Crystal, Space group, Method, Result
MoNbCu₃Al₃, No. 99, PET-OMAD-S (machine-learned potential), lowest zone-centre optic mode frequency (negative when imaginary) 94.14 cm^-1
Ag₂Cu₂TiSe₄, No. 121, GGA-PBEsol, lowest zone-centre optic mode frequency (negative when imaginary) 45.82 cm^-1; average high-frequency dielectric constant 9.565; mean long-wavelength refractive index 3.093
V3Fe, Pm-3n, HSE, lowest zone-centre optic mode frequency (negative when imaginary) 181.3 cm^-1
YBO3, P21/m, GGA-PBEsol, lowest zone-centre optic mode frequency (negative when imaginary) -127.5 cm^-1